crystal, symmetry, system, method, E_vac − EF [eV]
RuGa2 (001), "Fddd, #70", 10.8 Å film, DFT (LDA), 4.47
ScAu2Al, Fm-3m, "(110) surface, 4.6 Å film", vdW-DF-cx, 3.80